Calculated properties

diamond cubic elemental silicon (space group Fd-3m), substitutional N dopant, q = 0, 1 unpaired e⁻, off-site N
functional: hybrid DFT (HSE06)
remark: from a small supercell, whose images affect the defect strongly
smallest eigenvalue of the on-site force-constant matrix of N: 5.4 eV/Å²
intermediate principal on-site spring constant k_mid of nitrogen: 19.6 eV/Å²
on-site IFC of N (stiffest axis): 19.6 eV/Å²

Co + Tc system (two neutral atoms in free space), ΔE = E_pair − ΣE_atom, lowest electronic state identified
functional: scalar-relativistic r²SCAN
remark: not checked against measurements
energy relative to the separated atoms at R = 0.25 Å: 11727.9 eV
energy relative to the separated atoms at R = 0.3 Å: 7526.8 eV
energy relative to the separated atoms at R = 0.35 Å: 5045.4 eV
energy relative to the separated atoms at R = 0.4 Å: 3508.9 eV
energy relative to the separated atoms at R = 0.45 Å: 2499.1 eV
energy relative to the separated atoms at R = 0.5 Å: 1828.8 eV

BO* dissociation to B* and O* on the Al-terminated θ-CuAl2(001) surface
functional: harmonic transition-state theory on optB88-vdW//rev-vdW-DF2
remark: the same calculation in rev-vdW-DF2 missed its lab check on barriers
log₁₀ of the forward rate constant kf (s⁻¹) at 200 °C: 4.6
log₁₀ of the forward rate constant kf (s⁻¹) at 300 °C: 6.0
log₁₀ of the forward rate constant kf (s⁻¹) at 400 °C: 7.0
lg(k_rev/s⁻¹) at 300 °C, site-normalised, unit coverages: -0.3

3C-SiC (F-43m) at a substitutional B doping level of 4.5×10²⁰/cm³ (0.926% of C sites), periodic charge-neutral doping, pristine r2SCAN lattice constants, SOC not included
functional: LAK on r²SCAN geometries
remark: not checked against measurements; its carriers are neither clearly free nor bound; the valence band edge is ill-defined
theoretical average energy above Ev of the dopant-induced gap band in the minority-spin channel: 0.14 eV
theoretical low-energy edge of the spin-minority impurity band (IB) in the forbidden gap, measured from the VB top: 0.00 eV
theoretical highest energy of the dopant-induced gap band in the minority spin channel with respect to the VBM: 0.23 eV
degree of filling of the minority-spin dopant band in the forbidden gap: 69 %
B contribution to the minority-spin impurity band in the band gap: 17 %
projection of the spin-down (minority) in-gap impurity band onto the atoms adjacent to B: 17 %

amorphous HfO2 with 6.7 OH per 100 Å² of surface, methoxo(methyl)bis(methylcyclopentadienyl)hafnium adsorbed on a full inhibitor layer of acetylacetone (enol) (bound by Hacac + OH* → C5H7O2* + H2O; 3.3 per nm²), less one molecule per cell,, 1.19 nm² periodic slab model
functional: transition-state theory on r²SCAN+rVV10
remark: not checked against measurements; one patch of a glass that a learned potential made; with estimated vibrations
Arrhenius activation energy for molecular desorption (250 °C): 0.75 eV
log10 of the prefactor of molecular desorption in s⁻¹ at 250 °C: 18.8
log10 of the molecular desorption rate constant in s⁻¹ at 150 °C: 9.8
log10 of the molecular desorption rate constant in s⁻¹ at 250 °C: 11.5
log10 of the molecular desorption rate constant in s⁻¹ at 350 °C: 12.7

amorphous Ga2O3, O atom (bonded to 3 Ga; 3.41 Å from the defect) at interstitial H (charge -1; as a hydroxyl; nearest metals Ga at 2.4 Å, Ga at 2.5 Å, Ga at 2.5 Å, Ga at 2.6 Å and Ga at 2.9 Å)
functional: DFT (r2SCAN)
remark: such values missed their lab check; a learned potential made the glass; metals trap two of the electrons, and in HSE06 such forms are almost never as stable as charge +1
electric quadrupole coupling constant C_Q of the O-17 nucleus: 6.09 MHz
electric-field-gradient (EFG) asymmetry η: 0.52

hexagonal dipalladium silicide (space group P-62m), vacancy on the Pd sublattice
functional: DFT (r2SCAN)
remark: not checked against measurements; the crystal distorts easily, so it may depend on the cell
activation volume of migration along the c axis: 0.8 Å^3
absolute value of the imaginary vibrational frequency at the transition state for the jump along the c axis: 2.0 THz

the aqueous equilibrium [Ti(OH)4(H2O)2] + C10H16N2O8 ⇌ [Ti(C10H12N2O8)(H2O)] + 5 H2O, ligand, in any protonation state: ethylenediaminetetraacetate
functional: r²SCAN-D4/SMD//B3LYP-D4 with 12 explicit outer waters
remark: not checked against measurements, and ωB97M-V/SMD's mean absolute error on binding constants is 1.8 log units
log10 equilibrium constant (25 °C): 18.7

4H-carborundum (space group P63mc), Ti interstitial, spin state with total moment 3 μB for defect charge +1 and 2 μB for defect charge 0
functional: r²SCAN + one-dimensional multiphonon theory with HSE06 coupling
remark: the spin is unsure; from an extrapolated curve; such values missed their lab check badly, and real capture can be far faster
electron capture cross section by direct multiphonon emission at room temperature for the defect in charge state +1: 1.2e-14 cm²

W in place of one Si atom in the top plane of the Si-terminated IrSi(011) surface, axes b < a < c
functional: RPBE on rescaled rev-vdW-DF2 geometries
remark: the same calculation in rev-vdW-DF2 missed its lab check on pure metals
formation energy of substitutional W on the Si site (referenced to the elemental solids): 2.92 eV

elementary step Ru(CH2CHCHCH)* + * → Ru* + CH2CHCHCH* on Ru(0001)
functional: rev-vdW-DF2
remark: this method missed its lab check
forward barrier Ea,fwd, referenced to the adsorbed reactant: 0.53 eV

amorphous InGaZnO4 with a low mass density of 5.24 g cm⁻³, In atom (bonded to 5 O; 3.05 Å from the defect) at an O vacancy (charge +2; the missing O was bonded to 1 In, 1 Ga and 1 Zn; nearest metals In at 2.3 Å, Zn at 2.4 Å, Ga at 2.8 Å, In at 3.1 Å and Ga at 3.4 Å)
functional: DFT (r2SCAN)
remark: such values missed their lab check, which had only other elements; a learned potential made the glass
C_Q (e²qQ/h) of ¹¹⁵In: 184 MHz
electric-field-gradient (EFG) asymmetry η: 0.83